We ran DFT-r2SCAN on HLi2O8Ti4 (space group Pc) and found that its E_f is -2.8 eV per atom. When Mg4Se5Zn (space group Cmc2_1) is calculated with DFT-HSE06, the V/N is 26 Å³ per atom. We ran r2SCANh on Ca15Ge16N32Sr (space group I-4) and found that its V/N is 13 Å³ per atom. We ran r2SCANh on Cd16HgMg7S24 (space group Pm) and found that its computed E_gap with SO coupling is 2.74 eV, its calculated density is 4.15 g/cm^3 and its signed distance to the hull of all other phases (positive above) is 9 meV per atom. When stillwellite-type BBaO5P is calculated with an estimate of Ce³⁺'s light (r2SCAN+U ΔSCF and a learned potential's force constants), the estimated Stokes shift of the Ce³⁺ emission is 0.44 eV and the est. emission FWHM per band (Ce³⁺ doublet, 300 K) is 267 meV. When the Ag5Pt(0001) surface (space group P-62m) is calculated with DFT-r2SCAN (remark: on the PtAg2 side of (0001), with the saddle 0.32 eV below the gas), the kinetic barrier to dissociative adsorption of H2S gas with the r2SCAN meta-GGA is 0.00 eV. We ran DFT-r2SCAN on MgO2 (space group Pa-3) and found that its calculated density is 3.31 g/cm^3 and its E_coh is 4.33 eV per atom. Experiment gives it a density of 3.3 g/cm³ and a cohesive energy of 303.6 kcal/mol (single crystal, atomization enthalpy at 298.15 K). We ran DFT-r2SCAN on TiW8 (space group I4/mmm) and found that its shear elastic modulus is 145 GPa and its modulus of elasticity in tension is 373 GPa. When NaCeMo2O8 (space group I-4) is calculated with r2SCAN+U, the bulk modulus B0 is 72 GPa. We ran DD-r2SCANH with spin-orbit coupling on AlCuTe2 (space group I-42d) and found that its energy by which the lowest direct gap exceeds the band gap with the DD-r2SCANH functional is 0.02 eV. We ran DFT-r2SCAN on the (331) surface of MgCu2-type SrAl2 (space group Fd-3m) and found that its work function φ is 2.9 eV. We ran the study of adsorption in BEEF-vdW (on RPBE's structures) on the L12 AlZr3(111) surface (slab: large) and found that its σ_BEEF-vdW(ΔE_ads(H)) is 0.08 eV. We ran DFT-r2SCAN on GeSc2Te4 (space group R-3m) and found that its net magnetization is 0.0 μ_B/atom. We ran DFT-r2SCAN on BrGdO4W (space group P-1) and found that its E_f is -2.7 eV per atom. We ran r2SCAN+rVV10 on the Ca5O6Zn(101) surface (space group C2) and found that its surface energy γ is 0.9 J m⁻². When InNi6Te2 (space group I4mm) is calculated with the RPA on formation and cohesion (on r2SCAN's orbitals), the cohesive energy in the random-phase approximation is 3.74 eV per atom. We ran DFT-HSE06 on C2N2SeS2 (space group Pnma) and found that its computed Eg is 3.1 eV. When Ge16O56TiY15 (space group Cm) is calculated with DFT-r2SCAN (remark: the magnetic order is undecided), the net magnetization is 0.0 μ_B/atom. When Cu replacing Te in O4STe (space group Cc) is calculated with r2SCAN, against HSE06's band edges, the ionization energy of the deepest defect level, measured from the nearer band edge is 1.31 eV. When HfO3Sn (space group Pbam) is calculated with DFT-HSE06, the computed Eg is 3.3 eV. We ran DFT-r2SCAN on Ag8Al8OS15 (space group C2) and found that its computed Eg is 2.1 eV. When Bi24RhSb7Se48 (space group Cm) is calculated with r2SCAN+rVV10, the V/N is 29 Å³ per atom. When CoNi7Si8 (space group P-1) is calculated with DFT-PBEsol, the E_f is -0.6 eV per atom. When ZnIn2Se4 (space group I-4) is calculated with r2SCAN+rVV10, the bulk modulus B0 is 38 GPa. When Mg3BN3 (space group P63/mmc) is calculated with derived from HSE06, and from the study of doping limits (r2SCAN, against HSE06's band edges), the energy span from the hole-doping limit to the electron-doping limit is 2.83 eV. We ran the study of a defect (r2SCAN, against HSE06's band edges) on interstitial Na in inverse spinel O4SnZn2 (space group Imma) and found that its defect formation energy for a midgap Fermi level, minimized over the allowed atomic chemical potentials is 0.58 eV and its interstitial E_f at EF = Eg/2 (elemental chemical potential) is -0.99 eV. We ran DFT-r2SCAN on Al3Nb2 (space group Fdd2) and found that its bulk modulus B0 is 149 GPa. When the (001) surface of beta′-As2Te3 (space group P21/m) is calculated with r2SCAN+rVV10, the E_vac − E_VBM is 5.0 eV. When the AlMgSc(11-20) surface (space group P6_3/mmc) is calculated with DFT-r2SCAN, the surface energy γ is 1.3 J m⁻². When Br16Cl8CrMo7 (space group Cm) (gap: HSE06, wavelength: 589, thickness: 500) is calculated with r2SCAN+U+rVV10 with independent particles and HSE06's gap, the spread in the absorption edge across light polarizations is 0.02 eV, the absorption coefficient at 589 nm is 0.00 per μm, the maximum theoretical power conversion efficiency (PCE) of a solar absorber layer 500 nm thick is 10.1 % and the high-frequency dielectric constant ε∞ in the independent-particle approximation is 4.41. When MgCu4Sn (space group F-43m) is calculated with DFT-r2SCAN, the bulk modulus B0 is 116 GPa. When BaO4PRb (space group Pnma) is calculated with the study of doping limits (r2SCAN, against HSE06's band edges), the n-type Fermi-level pinning position below the conduction band edge is 1.69 eV and the p-type doping limit relative to the valence band maximum is 1.35 eV.